First-principles data

MoSnSe4 [#164], under 1 GPa
functional: DFT (LDA)
mean density of states in a window of roughly ±0.4 eV centred on EF: 0.298 states/eV per atom

TaTiGeSi3 [#21], (010)-plane biaxial strain: -4.5%
functional: LDA+SOC
mean density of states in a window of roughly ±0.4 eV centred on EF: 0.304 states/eV per atom

Fe [I4/mmm], +1.6% uniaxial strain along [100]
functional: DFT-PBEsol
mean density of states in a window of roughly ±0.4 eV centred on EF: 1.376 states/eV per atom
largest on-site spin moment: 1.571 Bohr magnetons
measured: unstrained Fe (γ (fcc), Fm-3m): ordered moment = 0.7 μB (for Fe, approximate, metastable γ-Fe at low temperature)

GaPtRe2 [#47], using the Mn2PtGa cell parameters
functional: DFT-r2SCAN
mean density of states in a window of roughly ±0.4 eV centred on EF: 0.810 states/eV per atom

MoW2NbS8 [#44], uniaxially strained by -3% along [001]
functional: PBE+D3(BJ)
remark: doubtful: the average over energy may be far from the value at the Fermi level itself, and can even change the other way
mean density of states in a window of roughly ±0.4 eV centred on EF: 0.249 states/eV per atom

ordered Hf0.5Ti0.5MoO4 [#10]
functional: PBEsol+U
mean density of states in a window of roughly ±0.4 eV centred on EF: 0.114 states/eV per atom
spin polarization near the Fermi level: 99.69 %
largest on-site spin moment: 1.771 Bohr magnetons

TiSi2C2Sn [#156]
functional: rev-vdW-DF2
mean density of states in a window of roughly ±0.4 eV centred on EF: 0.427 states/eV per atom
spin polarization near the Fermi level: 8.03 %
largest on-site spin moment: 0.234 Bohr magnetons

ordered PtGe0.25Si0.75 [#8]
functional: DFT-PBEsol
mean density of states in a window of roughly ±0.4 eV centred on EF: 0.247 states/eV per atom